DFT results

- HfNbPtS$_6$ (space group P3m1, #156), neutral Li interstitial defect, calculated in a cell of 36 atoms: mBEEF N(E) within ~0.4 eV of E$_F$ 0.269 states/eV per atom
- Au$_2$Ag (space group Pnma, #62): mBEEF N(E) within ~0.4 eV of E$_F$ 0.257 states/eV per atom
- Ti$_2$RhSi$_2$ (space group P4/mbm, #127), As substitutional on Si, sublattice concentration 1/12: r2SCAN+SOC N(E) within ~0.4 eV of E$_F$ 0.502 states/eV per atom
- W3ReS4Se4 (space group Pmm2): BEEF-vdW N(E) within ~0.4 eV of E$_F$ 0.227 states/eV per atom, spin polarisation in the vicinity of the Fermi level 5.65 %, largest single-site spin moment (m$_{max}$) 0.251 μB
- BaPtGa (space group P2$_1$3, #198): BEEF-vdW N(E) within ~0.4 eV of E$_F$ 0.615 states/eV per atom
- PdAu12In6 (space group R-3): hybrid DFT (HSE06) N(E) within ~0.4 eV of E$_F$ 0.242 states/eV per atom
- Ti$_8$In$_2$N$_4$SeS (space group Imm2, #44): hybrid DFT (HSE06) N(E) within ~0.4 eV of E$_F$ 0.402 states/eV per atom
- RuCo$_2$Ni$_3$Al$_6$ (space group Pmm2, #25), Mn substitutional on Ni (next to 8 Al, 5 Ni and 1 Ru), sublattice concentration 1/6: hybrid DFT (HSE06) N(E) within ~0.4 eV of E$_F$ 0.216 states/eV per atom, spin polarisation in the vicinity of the Fermi level 16.36 %, net spin magnetisation per cell 7.973 μB, largest single-site spin moment (m$_{max}$) 3.868 μB
- Nb$_2$MoAlC$_2$ (space group P3m1, #156), neutral vacant Al site (next to 6 Al, 3 Mo and 3 Nb), calculated in a cell of 48 atoms: hybrid DFT (HSE06) N(E) within ~0.4 eV of E$_F$ 0.309 states/eV per atom
- LaPt$_4$Zn (space group F$\bar{4}$3m, #216), Ag substitutional on Pt, sublattice concentration 1/16: rVV10 N(E) within ~0.4 eV of E$_F$ 0.396 states/eV per atom
- Sc$_2$TiSnN (space group P4/mmm, #123), Fe substitutional on Sn, x_Fe = 12.5%: r2SCAN+rVV10 (remark: doubtful: the cells may be in different spin or electronic states, so their differences needn't come from the stated change) N(E) within ~0.4 eV of E$_F$ 0.608 states/eV per atom
- L21 HfCu$_2$Al, Zn substitutional on Cu, sublattice concentration 1/16: DFT (PBEsol) N(E) within ~0.4 eV of E$_F$ 0.309 states/eV per atom